Simulation summary

crystal; symmetry; system; functional; remark; CBM effective mass [m_e]
Lu2SiGeO7; Cm; -; GGA-PBEsol; -; 0.43
Ta2Cr2O11; R-3m; 2D sheet, 2 monolayers; rVV10; -; 0.81
Rb2K2BeAs2; R-3m; -; GGA-PBEsol; -; 0.26
In2HfSe3; P21/m; -; HISS+SOC; -; 0.43
Ba7SrS8; P-6m2; -; r²SCAN; -; 0.59
Ga4Se3S; C2/m; -; r2SCAN-L; -; 0.19
PbSn2S2Se; Cmc21; -; rev-vdW-DF2; -; 0.33
Zn2AlGa3Se8; R-3m; -; r²SCAN; -; 0.20
antifluorite Mg2C; -; -; r²SCAN; -; 0.27
Mg2Hg2ZnCd3S8; Pm; -; GGA-PBEsol; doubtful: it relaxed to a cell whose proportions differ from the given one's by over 8%; 0.12
chalcopyrite LiGaTe2; -; -; GGA-PBEsol; doubtful; 0.50
Sb2SeTe2; P2/m; -; r2SCAN+D3(BJ); -; 0.22
InSbS3; C2/m; 2D sheet, 1 layer thick; r2SCAN+D3(BJ); -; 0.55
AlIn2GaP3Sb; Pm; -; vdW-DF3-opt1; -; 0.07
Hf2ZrSiC4; P3m1; -; GGA-PBEsol; -; 0.66
La2NiTiO6; P21/c; -; optPBE-vdW; doubtful; 1.10